Within r²SCAN+U, AgFeSi2O6 [C2/c] is found to have an elastic shear modulus of 60.8 GPa, a Young's modulus (Y) of 159 GPa, a negative ratio of transverse to axial strain of 0.30, a crystal density of 4.72 g/cm³, a bulk modulus B of 132 GPa and a universal anisotropy factor A<sub>U</sub> of 0.28.

Sc<sub>2</sub>NiBiO<sub>6</sub> [R3] was studied in r²SCAN+U, where its Sc 3d orbital occupancy per atom equals 1.2, its occupied Sc 3d band centre relative to the VBM equals -3.54 eV, its O 2p orbital occupancy per atom equals 5.0 and its occupied O 2p band centre relative to the VBM equals -3.06 eV.

Within r²SCAN, TiKS<sub>2</sub> [R3m] is found to have a Re(ε) at 633 nm of 5.7 and an ε″(633 nm) of 0.55.

Pd<sub>6</sub>Mg<sub>2</sub>H [Fm-3m] was studied in r²SCAN, where its lightness (L*) equals 78, its CIELAB a* equals -1, its CIELAB b* equals -4 and its chroma in the CIE L*a*b* colour space equals 5.

CaB<sub>2</sub>S<sub>4</sub> [Pbcn] was studied in r²SCAN, where its electron effective mass along [100] equals 1.0 m_e, its electron effective mass along b equals 1.1 m_e and its m<sub>e</sub>*[001] equals 3.7 m_e.

Bi<sub>4</sub>Au<sub>3</sub>MgBa<sub>2</sub> [P-4m2] was studied in r²SCAN+rVV10, where its partial DOS of Ba 5d states at E<sub>F</sub> per eV and Ba atom equals 0.14, its partial DOS of Au 5d states at E<sub>F</sub> per eV and Au atom equals 0.045, its partial DOS of Bi 6s states at E<sub>F</sub> per eV and Bi atom equals 0.019 and its partial DOS of Bi 6p states at E<sub>F</sub> per eV and Bi atom equals 0.20.

Within r²SCAN+U, Mo<sub>2</sub>La<sub>2</sub>O<sub>7</sub> [I4<sub>1</sub>/a] is found to have a K/μ of 2.27, a speed of longitudinal sound waves of 6.71 km s⁻¹, a S-wave velocity V<sub>S</sub> of 3.54 km s⁻¹, an average acoustic velocity of 3.95 km s⁻¹, a Debye temperature T<sub>D</sub> of 493 K and a lower limit of lattice thermal conductivity of 1.3 W/(m·K).

In<sub>3</sub>Zr<sub>5</sub>S [P6<sub>3</sub>/mcm] was studied in r²SCAN, where its optical absorption per unit volume of a small spherical particle in water between 400 and 700 nm equals 16 μm²/μm³ and its optical absorption per unit volume of a small spherical particle in water between 700 and 1350 nm equals 4.8 μm²/μm³.